Compound; Space group; System; Functional; Remark; Result
MgHf4S8; C2/m; P substituting for S (site 2 of 3), 1 in 16; GGA-PBEsol; -; density of states within about 0.4 eV of the Fermi level 0.295 states/eV per atom
RhAsS; Pmn21; (010) surface, 9.4 Å film; GGA-PBEsol; -; surface energy 1.95 J/m²
SrAg6Zn6; C2/m; neutral Zn vacancy (site 1 of 3), 26-atom cell, from the pure elements; r2SCAN meta-GGA; -; formation energy 0.83 eV
SnCa2GeSe4; P2/m; V_Sn (q = 0), simulation box of 32 atoms; GGA-PBEsol; -; "theoretical widest gap near the Fermi level 1.187 eV; theoretical gap between filled and empty levels 0.000 eV"
In5Ga3As8; R3; -; GGA-PBEsol; -; theoretical gap between filled and empty levels 0.041 eV
Al4Ru5Ti; P4/mmm; -; r2SCAN meta-GGA; -; "lattice constant a 3.006 Å; lattice constant c 14.95 Å; density 8.125 g/cm³; mean distance to the nearest neighbour 2.594 Å; shortest distance between two atoms 2.582 Å"
B7P3As2Sb2; R3m; Te substituting for Sb (site 2 of 2), 1 in 8; HSE06 hybrid DFT; -; "theoretical widest gap near the Fermi level 0.916 eV; theoretical gap between filled and empty levels 0.000 eV"
ilmenite-type TiNiO3; -; As_Ni, substituted fraction x = 1/8; BEEF-vdW; not the ground state; "theoretical widest gap near the Fermi level 1.104 eV; theoretical gap between filled and empty levels 0.000 eV"
PdCu5Ag3; Imm2; -; N12; -; volume 13.9 Å³ per atom
Co3CeB2; P6/mmm; Al_Co, substituted fraction x = 1/18; GGA-PBEsol; -; density of states within about 0.4 eV of the Fermi level 0.776 states/eV per atom
GaLaSe2(110); Cmcm; slab thickness = 8.2 Å; HSE06 hybrid DFT; doubtful; theoretical band gap 0.21 eV
Ag4BaSb2(100); P4_2/mnm; slab thickness = 12.7 Å; HISS; -; density of states within about 0.2 eV of the Fermi level 0.213 states/eV per atom
HgNaCsTe2(100); I-4m2; slab thickness = 11.9 Å; WC; -; surface energy 0.34 J/m²
Fe2PdAl2B2; Cmmm; -; GGA-PBEsol; -; "longitudinal speed of sound in a polycrystal 6.918 km/s; transverse speed of sound in a polycrystal 3.793 km/s; elastic Debye temperature 577.8 K"
AlRu2W; Fm-3m; -; PET-MAD-S 1.6 (machine-learned potential); -; volume 14.2 Å³ per atom
Co2FeScSb2(100); Pmn2_1; slab thickness = 8.3 Å; BEEF-vdW; doubtful: it includes the strain energy of another functional's geometry; surface energy 1.32 J/m²